Compound	Symmetry	Case	Method	Remark	Result
orthorhombic B2NP	Pmn21, #31	uniaxial [010] strain of -1.5%	r²SCAN	-	elastic strain energy 3.775 meV/atom; uniaxial stress (tension positive) -9.108 GPa
Na2CuAs	Cmcm	+2% uniaxial strain along [001]	SevenNet-l3i5 (machine-learned potential)	-	elastic strain energy 0.894 meV/atom; uniaxial stress (tension positive) 0.659 GPa
SrAuIn2Ge	I4mm	+1% uniaxial strain along [110]	PET-OMat-S (machine-learned potential)	-	elastic strain energy 0.526 meV/atom; uniaxial stress (tension positive) 0.626 GPa
cubic vanadium metal	Im-3m, #229	uniaxial [111] strain of +0.75%	PET-OMAD-S (machine-learned potential)	-	elastic strain energy -0.031 meV/atom; uniaxial stress (tension positive) -0.113 GPa
monoclinic SrRu2S4O2	C2, #5	-1% biaxial strain parallel to (001)	MACE-MPA-0 (machine-learned potential)	doubtful: it relaxed to a cell whose proportions differ from the given one's by over 8%	elastic strain energy 0.292 meV/atom; mean in-plane stress σ∥ (positive = tensile) -0.213 GPa
tetragonal intermetallic Zr4CdGa	I422, #97	uniaxial [110] strain of +2%	MACE-MPA-0 (machine-learned potential)	-	elastic strain energy 1.836 meV/atom; uniaxial stress (tension positive) 1.359 GPa
orthorhombic yttrium sulfofluoride	Pnma, #62	-1% biaxial strain parallel to (001)	r²SCAN	-	elastic strain energy 1.499 meV/atom; mean in-plane stress σ∥ (positive = tensile) -1.176 GPa
monoclinic ordered InSe0.25S0.75	Cm, #8	-1% biaxial strain parallel to (100)	r2SCAN+D3(BJ)	-	elastic strain energy 1.628 meV/atom; mean in-plane stress σ∥ (positive = tensile) -0.969 GPa
scheelite-type CaMoO4	I41/a	-2% biaxial strain in the (001) plane	r²SCAN	-	elastic strain energy 6.216 meV/atom; mean in-plane stress σ∥ (positive = tensile) -4.002 GPa
rhombohedral indium gallium zinc oxide	R3m, #160	-1% biaxial strain parallel to (10-10)	r²SCAN	-	elastic strain energy 1.913 meV/atom; mean in-plane stress σ∥ (positive = tensile) -2.522 GPa
monoclinic cadmium mercury selenide Cd2HgSe3	Cc, #9	(001)-plane biaxial strain: +1.5%, cell clamped out of plane	PBEsol	-	elastic strain energy 4.467 meV/atom; mean in-plane stress σ∥ (positive = tensile) 1.644 GPa
orthorhombic bismuth tungsten oxide	Aea2, #41	uniaxial [010] strain of -0.75%	r²SCAN	-	elastic strain energy 0.210 meV/atom; uniaxial stress (tension positive) -0.633 GPa
tetragonal intermetallic Hf4IrAu	P4/mmm, #123	uniaxial [001] strain of +3%	r2SCAN-L	doubtful	elastic strain energy 5.459 meV/atom
tetragonal Cd2SiS4	I-42m, #121	uniaxial [100] strain of +1%	LDA	-	elastic strain energy 0.168 meV/atom; uniaxial stress (tension positive) 0.302 GPa
tetragonal GeSi2	I41/amd, #141	uniaxial [100] strain of -1%	PET-OMat-S (machine-learned potential)	-	elastic strain energy 1.006 meV/atom; uniaxial stress (tension positive) -1.469 GPa
orthorhombic dicadmium stannate	Pbam, #55	[001]–[010] shear strain: +1.2%	r²SCAN	-	elastic strain energy 0.338 meV/atom; shear stress τ 0.711 GPa
rhombohedral ordered In0.5Al0.5P0.5As0.5	R3m, #160	+1% biaxial strain parallel to (0001)	PET-MAD-S 1.6 (machine-learned potential)	-	elastic strain energy 2.169 meV/atom; mean in-plane stress σ∥ (positive = tensile) 1.399 GPa
trigonal barium strontium niobium oxide Ba3SrNb2O9	P-3m1, #164	-2.4% biaxial strain parallel to (0001)	PBEsol	-	elastic strain energy 11.26 meV/atom; mean in-plane stress σ∥ (positive = tensile) -5.028 GPa
monoclinic zirconium trisulphide	P21/m, #11	uniaxial [010] strain of -3%	r2SCAN+D3(BJ)	-	elastic strain energy 9.215 meV/atom; uniaxial stress (tension positive) -4.819 GPa
tetragonal Al3PAs2	I-4m2, #119	+2% biaxial strain parallel to (001)	TPSS	-	elastic strain energy 6.127 meV/atom; mean in-plane stress σ∥ (positive = tensile) 2.177 GPa
In2BiSbSe4	P2/m	+1.6% biaxial strain in the (001) plane, other dimensions held	PET-OMAD-S (machine-learned potential)	-	elastic strain energy 4.201 meV/atom; mean in-plane stress σ∥ (positive = tensile) 1.504 GPa
paraelectric barium aluminum oxide	-	uniaxial [0001] strain of +1.5%	PBEsol	-	elastic strain energy 1.848 meV/atom; uniaxial stress (tension positive) 2.847 GPa
trigonal GaAl5N5P	P3m1, #156	+1% biaxial strain parallel to (0001)	MACE-MPA-0 (machine-learned potential)	-	elastic strain energy 2.158 meV/atom; mean in-plane stress σ∥ (positive = tensile) 2.884 GPa
tetragonal potassium cobalt oxide KCoO2	P4/nmm, #129	(001)-plane biaxial strain: +2%, cell clamped out of plane	PET-OMat-S (machine-learned potential)	not the ground state	elastic strain energy 7.227 meV/atom; mean in-plane stress σ∥ (positive = tensile) 3.799 GPa
trigonal magnesium zinc arsenide Mg2ZnAs2	P3m1, #156	-2.25% biaxial strain parallel to (0001)	PBEsol	-	elastic strain energy 9.622 meV/atom; mean in-plane stress σ∥ (positive = tensile) -3.538 GPa
Li2NaTaS4	P-42m	+4.5% biaxial strain in the (001) plane, other dimensions held	PBEsol	-	elastic strain energy 10.64 meV/atom; mean in-plane stress σ∥ (positive = tensile) 1.103 GPa
In2Al3P4Sb	R3m	+2% biaxial strain in the (11-20) plane, other dimensions held	GFN1-xTB (tight binding)	-	elastic strain energy 8.594 meV/atom; mean in-plane stress σ∥ (positive = tensile) 2.853 GPa
Heusler NbRu2Al	-	uniaxial [001] strain of +0.8%	SevenNet-0 (machine-learned potential)	-	elastic strain energy 0.406 meV/atom; uniaxial stress (tension positive) 1.087 GPa
triclinic ordered In0.5Ga0.25Al0.25Sb0.75As0.25	P1, #1	(001)-plane biaxial strain: +2%, cell clamped out of plane	r²SCAN	-	elastic strain energy 8.552 meV/atom; mean in-plane stress σ∥ (positive = tensile) 2.164 GPa
AgCu2PS4	Pmn21	+1.6% uniaxial strain along [010]	PET-MAD-S 1.6+D3(BJ) (machine-learned potential)	-	elastic strain energy 0.908 meV/atom; uniaxial stress (tension positive) 1.018 GPa
hexagonal La2O3	P-3m1	+3.6% shear strain between [1-100] and [0001]	r²SCAN	-	elastic strain energy 4.316 meV/atom; shear stress τ 2.346 GPa
HgZnSn2Sb4	I-4	+4.5% shear strain between [110] and [001]	r2SCAN+D3(BJ)-ATM	-	elastic strain energy 6.233 meV/atom; shear stress τ 1.378 GPa